r2SCAN + SOC predicts that electrons in the conduction band of RuAl$_{2}$ (space group I4/mmm, #139) (remark: The undoped crystal's own electrons and holes change the coefficient by 10 μV/K or more up to 10²⁰ per cm³ at 300 K, up to 10²¹ at 600 K and up to 10²¹ at 900 K, and the second set's often at heavier doping and lower temperature too. Those values, of which some even have their sign reversed, hang on the overlap, and on giving electrons and holes the same relaxation time. HSE06 gives these bands a gap of 0.45 eV) has a highest power factor over relaxation time (with a coefficient of at least 100 microvolt per K, 300 K) of 28 ×10¹⁰ W/(m K² s).
r2SCAN meta-GGA predicts that fergusonite LaNbO4 (space group C2/c) has a highest polar longitudinal frequency of 827 cm-1.
PBEsol+U predicts that melilite-type Eu$_{2}$MnSi$_{2}$O$_{7}$ (remark: without LO-TO splitting) has a highest zone-center phonon frequency of 987 cm-1.
r2SCAN meta-GGA gives YBiO$_{4}$ (space group P2$_{1}$/c, #14) (at 600 K) a frequency below which heat is carried in 100 nm grains (50%) of 60 cm-1 and a frequency below which heat is carried in 100 nm grains (90%) of 317 cm-1.
r2SCAN+rVV10 gives MgSe (space group R3m, #160) a calculated least direct gap of 3.33 eV. In the lab, MgSe (zinc blende, F-43m) shows a band gap of 4.05 eV (300 K).
r2SCAN meta-GGA gives melilite-type Dy$_{2}$Be$_{2}$GeO$_{7}$ (at 600 K) a lattice thermal conductivity (a) of 2.8 W/(m K), a lattice thermal conductivity (b) of 2.8 W/(m K) and a lattice thermal conductivity (c) of 3.1 W/(m K).
HSE06 + SOC predicts that SrZn$_{2}$Sb$_{2}$ (space group P$\bar{3}$m1, #164) has a undoped carriers of each sign (300 K) of 2.7e+17 per cm³, a undoped carriers of each sign (600 K) of 3.3e+18 per cm³ and a undoped carriers of each sign (900 K) of 1e+19 per cm³.
r2SCAN + SOC predicts that hole carriers in CdZnGe$_{2}$As$_{4}$ (space group I$\bar{4}$, #82) (remark: The undoped crystal's own electrons and holes change the coefficient by 10 μV/K or more up to 10¹⁹ per cm³ at 600 K and up to 10¹⁹ at 900 K, and the second set's often at heavier doping and lower temperature too. Those values, of which some even have their sign reversed, hang on the gap, and on giving electrons and holes the same relaxation time. r2SCAN usually makes a gap too narrow. HSE06 gives these bands a gap of 0.69 eV) has a Seebeck coefficient at 900 K (doping 1e+18 per cm³) of -77 μV/K, a Seebeck coefficient at 900 K (doping 1e+19 per cm³) of 280 μV/K, a Seebeck coefficient at 900 K (doping 1e+20 per cm³) of 251 μV/K and a Seebeck coefficient at 900 K (doping 1e+21 per cm³) of 112 μV/K.
r2SCAN + SOC predicts that hole carriers in YBiSe$_{3}$ (space group P2$_{1}$/m, #11) (remark: The undoped crystal's own electrons and holes change the coefficient by 10 μV/K or more up to 10¹⁸ per cm³ at 900 K, and the second set's often at heavier doping and lower temperature too. Those values hang on the gap, and on giving electrons and holes the same relaxation time. r2SCAN usually makes a gap too narrow. HSE06 gives these bands a gap of 1.04 eV) has a highest power factor over relaxation time (300 K) of 5.0 ×10¹⁰ W/(m K² s), a highest power factor over relaxation time (600 K) of 11 ×10¹⁰ W/(m K² s) and a highest power factor over relaxation time (900 K) of 21 ×10¹⁰ W/(m K² s).
r2SCAN and HSE06 predicts that La3MnInS7 (space group No. 173) has a highest polar longitudinal frequency of 371 cm-1.
r2SCAN+rVV10 predicts that Sr2MnAs2 (space group Ibam) (remark: without LO-TO splitting) has a highest zone-center phonon frequency of 231 cm-1.
r2SCAN meta-GGA predicts that Sr$_{4}$AlRuO$_{8}$ (space group Cmmm, #65) has a mean on site force constant (Sr) of 124 N/m, a mean on site force constant (Al) of 256 N/m, a mean on site force constant (Ru) of 621 N/m and a mean on site force constant (O) of 179 N/m.